r2SCAN run on low-density a-InGaZnO4 (ρ = 4.75 g/cm³), H atom (of a hydroxyl; nearest O at 1.034 and 1.46 Å; its O has Ga at 1.81 Å (which has 4 O), Zn at 1.96 Å (4 O)) at interstitial H (charge +1; as a hydroxyl; nearest metals Ga at 2.2 Å, Zn at 2.3 Å, Zn at 2.4 Å, In at 3.1 Å and Ga at 3.1 Å) (remark: such values missed their lab check, which had only other elements; a learned potential made the glass; includes a lasting rearrangement of the glass) finished: C_Q(²H) = 0.127 MHz, electric field gradient asymmetry parameter = 0.22